Calculated properties

## α-aluminum oxide [R-3c], substitutional C impurity at the Al site adjacent to a substitutional Si impurity at the Al site, charge -1, spin 1/2, about C1 symmetry, nucleus: Al with 6 O at 1.81 to 2.07 Å, 2.82 Å from the atom with the most spin
PBEsol on HSE06 geometries results
remark: the isotropic part lacks core polarization
isotropic ²⁷Al hyperfine coupling a: 25.8 MHz
axial ²⁷Al hyperfine coupling b (A∥ = a + 2b): 1.86 MHz